DFT results

Crystal  Case  Functional  Remark  Activation energy E_a referenced to the adsorbed state [eV]
bare TiN(100)  reaction MoCl5 → MoCl4* + Cl* at a full inhibitor layer of isopropanol (bound by iPrOH → C3H7O* + ½ H2; 5.0 per nm²), 1.78 nm² cell  rev-vdW-DF2//r²SCAN+rVV10  not checked against measurements; from a constrained structure, not a true saddle; the adsorbed precursor is ionized, so this holds only at about one per cell  0.50
amorphous HfO2 with 6.7 OH per nm²  reaction O-H* + Hf(OiPr)4 → O-Hf(OiPr)3* + iPrOH (Hf(OiPr)4 = tetraisopropoxohafnium) at a full inhibitor layer of aniline (bound by aniline + OH* → C6H6N* + H2O; 4.2 per nm²), less one molecule per cell,, 1.19 nm² cell  rev-vdW-DF2//r²SCAN+rVV10  not checked against measurements; crowded by its periodic images; from a constrained structure, not a true saddle; one patch of a glass that a learned potential made; the true top may be higher  0.93